DFT results

- V3MoW (space group Cmcm): optB88-vdW (remark: doubtful: it includes the strain energy of another functional's geometry) mixing energy relative to V3W2 and V3Mo2 in the I4/mmm structure 2.269 meV per atom